Calculated properties

Crystal & System & Theory & Remark & Result \\
\hline
bare Cu(111) & reaction RuO4 → RuO4* (between the inhibitors) at a full inhibitor layer of aniline (bound by aniline → C6H6N* + ½ H2; 5.4 per nm²), less one molecule per cell,, 1.48 nm² cell & rev-vdW-DF2//r²SCAN+rVV10 & not checked against measurements; the top may be a constrained point on the way into the layer & ΔE$_{TS}$ (vs. separated reactants) 0.56 eV \\
amorphous SiO2 with 4.1 OH per nm² & reaction [CH3O3S]* + Ru(EtCp)2 → EtCp* + [CH3O3S]Ru(EtCp) (Ru(EtCp)2 = bis(ethylcyclopentadienyl)ruthenium) at a full inhibitor layer of methanesulfonic acid (bound by MeSO3H + OH* → CH3SO3* + H2O; 3.4 per nm²), less one molecule per cell,, 1.45 nm² cell & r²SCAN+rVV10 & not checked against measurements; from a constrained structure, not a true saddle; one patch of a glass that a learned potential made; the constraint may raise the top; the slab has a lower form & ΔE$_{TS}$ (vs. separated reactants) 2.96 eV; reaction barrier from the adsorbed state 3.83 eV \\